Formula	Space group	Functional	Result
Rb₂MgSnTe₄	I4̄2m	r2SCAN+rVV10	quadrupole coupling size (Mg) 2.29 MHz; highest NQR line (Mg) 0.688 MHz; field gradient Vzz (Sn) -1.58 ×10²¹ V/m²; field gradient's asymmetry (Sn) 0.00; field gradient Vzz (Te) 50.2 ×10²¹ V/m²; field gradient's asymmetry (Te) 0.33
BaV₂F₆	P3̄1m	r2SCAN+U	quadrupole coupling size (V) 0.527 MHz; highest NQR line (V) 0.113 MHz; field gradient Vzz (F) -4.18 ×10²¹ V/m²; field gradient's asymmetry (F) 0.48